Computed values

Within r²SCAN, tetragonal MgTaN2 [I41/amd, tetragonal] is found to have an a-axis lattice constant of 4.288 Å, a lattice parameter c of 8.843 Å, a density ρ of 9.531 g/cm³ and a nearest-neighbor distance averaged over all atoms of 2.144 Å. Within r²SCAN, tetragonal TiSiC2 [P-4m2, tetragonal] (-2% uniaxial strain along [001]) is found to have a ⟨ε⊥⟩ of 0.666 %. Within HSE06, rhombohedral Cd3HgTe4 [R3m, rhombohedral] (at 1 GPa) is found to have a cell volume per atom of 35 A^3/atom. tetragonal B3N2P [I-4m2, tetragonal] was studied in DSH, where its computed Eg equals 2.4 eV. Within HSE06, orthorhombic magnesium gallate [Cmcm, orthorhombic] is found to have a highest Γ-point phonon frequency of the simulation cell of 726.4 cm^-1. Within PET-MAD-S 1.6 (machine-learned potential), hexagonal titanium diboride (remark: without LO-TO splitting) is found to have a highest Γ-point phonon frequency of 810 cm^-1. Zr5MoN6 [P-3m1] was studied in LDA, where its computed Eg equals 0.0 eV. Within SG4, C15 TiCo2 (+5.4% shear strain between [001] and [110]) (remark: without LO-TO splitting) is found to have a highest Γ-point phonon frequency of 401 cm^-1. hexagonal Ca2AgCuAs2 [P-6m2, hexagonal] was studied in PBEsol, where its elastic stiffness coefficient c44 equals 33.15 GPa, its Poisson's ratio (Voigt–Reuss–Hill average) equals 0.253, its longitudinal sound speed in the polycrystalline material equals 4.631 km/s, its vt (polycrystal) equals 2.663 km/s and its Debye temperature from elastic constants equals 321.5 K. tetragonal Zr2N2O [I4/mmm, tetragonal] was studied in HSE06, where its computed Eg equals 2.7 eV. Within mBEEF, tetragonal HfSc3Ta4Ga4 [I4mm, tetragonal] (-4.5% uniaxial strain along [100]) is found to have a mean density of states in a window of roughly ±0.4 eV centred on EF of 0.740 states/eV per atom. Within N12, rhombohedral magnesium germanium nitride [R-3m, rhombohedral] (+3% biaxial strain in the (10-10) plane) is found to have a strain energy per atom of 21.08 meV/atom and a mean in-plane stress σ∥ (positive = tensile) of 11.76 GPa. Within rVV10, monoclinic magnesium metagermanate [P21/m, monoclinic] (+1.2% biaxial strain in the (001) plane) is found to have a lowest optical phonon frequency at Γ (imaginary shown as negative) of 84.87 cm^-1. Within r²SCAN, cubic AgCoZnGa [F-43m, cubic] is found to have a magnetic moment per atom of 0.4 μB per atom. monoclinic barium metavanadate [C2/m, monoclinic] was studied in PBEsol, where its a-axis lattice constant equals 11.75 Å, its lattice parameter b equals 3.731 Å, its lattice parameter c equals 7.452 Å, its density ρ equals 3.459 g/cm³, its nearest-neighbor distance averaged over all atoms equals 1.813 Å and its conventional-cell β equals 99.97 °. rhombohedral SnGe4S2Se3 [R3m, rhombohedral] was studied in r²SCAN (remark: doubtful: it relaxed to a cell whose proportions differ from the given one's by over 8%), where its hole conductivity effective mass (directional harmonic mean) equals 0.404 m_0.